First-principles data

According to DFT-r2SCAN, YAl$_{4}$BN$_{6}$ [P3m1] (at 12 GPa) has a calculated bandgap of 3.11 eV.